Calculated properties

Ce2BiO2 in I4/mmm, no. 139, (100) biaxial strain, ε = +1.5%; PBEsol; net moment: 0.2 μB per atom
hexagonal BaVSe3 in P6_3/mmc, no. 194, (0001) biaxial strain, ε = +2%; r2SCAN; net moment: 0.2 μB per atom
Ba2FeSnO6 in Pmmm; r2SCAN; net moment: 0.4 μB per atom
BaZn3Mn4O12 in Im-3, no. 204; r2SCAN; net moment: 0.6 μB per atom
FeCoB2 in Amm2, no. 38; r2SCAN; net moment: 0.3 μB per atom
Eu3In2O5F2 in I4/mmm, no. 139, using the Ba3In2O5F2 cell parameters; HSE03; net moment: 1.7 μB per atom
Mo2CrN3 in P-3m1, at 1.5 GPa; PBEsol; net moment: 0.4 μB per atom
Ni2AuAg in Pmm2, no. 25, uniaxial [100] strain of -3%, laterally clamped; PBEsol; net moment: 0.1 μB per atom